We ran DFT (r2SCAN) on WCuAgTi [P4mm] (remark: doubtful) and found that its net magnetic moment is 0.18 μB/atom.